Simulation summary

compound, symmetry, system, functional, remark, result
monoclinic ScYSe2O6F2, "Pm, #6", -, optB88-vdW, doubtful, me* 2.02 m0
monoclinic ZrRb2Cl2I4, "C2/m, #12", biaxially strained by +1.5% in the (001) plane, PET-OMAD-S (machine-learned potential), without LO-TO splitting, ω_max(Γ) 308 cm^-1
orthorhombic TiGeO4, "Cmmm, #65", +0.75% axial strain in the [001] direction, r2SCAN, -, lowest zone-centre optic mode frequency (negative when imaginary) 138.2 cm^-1; isotropic average of the lattice thermal conductivity tensor at 300 K 22.08 W m-1 K-1; average κL at 300 K (isotopically pure) 22.48 W m-1 K-1
PtNi2Si4, R-3m, at 9 GPa, r2SCAN, -, cell length a 3.611 Å; c-axis length 24.11 Å; ρ 7.772 g/cm³; average nearest-neighbor distance 2.302 Å; shortest Pt nearest-neighbour distance 2.483 Å; maximum first-shell bond length around platinum 2.520 Å